DFT results

PET-OMat-S (machine-learned potential) predicts that GaAl2As2Sb [P3m1, #156] has a G_Hill of 32.81 GPa, a Young's modulus E in the Hill approximation of 82.25 GPa, a C11 of 102.7 GPa, a C12 of 32.81 GPa, a C13 of 28.08 GPa and a C33 of 117.7 GPa.

revPBE gives Fe5Pt3Ni2 [P4/mmm] (-1.5% biaxial strain in the (100) plane) a density of states within about 0.2 eV of the Fermi energy of 0.713 states/eV per atom, a spin polarisation in the vicinity of the Fermi level of -52.99 % and a max. atomic spin moment ms of 2.874 μB.

PET-MAD-S 1.6 (machine-learned potential) gives B1 yttrium arsenide (remark: without LO-TO splitting) an ω_max(Γ) of 180 cm^-1.

PET-OMat-S (machine-learned potential) predicts that GaAlN2 [P3m1, #156] (under uniaxial strain of +1.5% in the [0001] direction) has an E_strain of 2.583 meV/atom and a uniaxial stress (+ tensile, − compressive) of 5.022 GPa.

SevenNet-0 (machine-learned potential) predicts that Zn2SSe [R3m, #160] has a B0 of 64 GPa.

HSE06@PBE gives an ultrathin sheet of In2SeS a calculated band-gap energy of 2.35 eV.

DFT (PBEsol) gives La2CH2 [I-4m2] a volume of 25.0 Å³ per atom.

AM05 gives Lu2YSc3O9 [P3m1, #156] (biaxially strained by +3% in the (0001) plane) a conduction-band effective mass of 1.57 m_e.